{"compound": "Li5TaO5", "space_group": "No. 12", "system": "-0.8% axial strain in the [100] direction", "method": "optB88-vdW", "remark": "doubtful", "hole mass (harmonic mean over directions) [m_e]": 1.905}